Simulation summary

compound  symmetry  case  theory  calculated band gap [eV]  experiment
(100) ordered TiGe0.5Si1.5 surface  No. 5  t_film = 8.5 Å  DFT (r2SCAN)  0.00  -
WGeSi  -  slab model of the (001) surface, ~12 Å thick ({101} of the parent tetragonal lattice), outermost Ge replaced by Pd  DFT (PBEsol)  0.00  -
InAs  -  slab model of the (110) surface, approximately 9 Å thick, with Sb on the outermost As sites  DFT (PBE)  0.65  -
(110) ZnSe surface  -  t_film = 8.0 Å  HSE06@PBE  2.91  bulk ZnSe (F-43m): band gap 2.58 eV (298 K)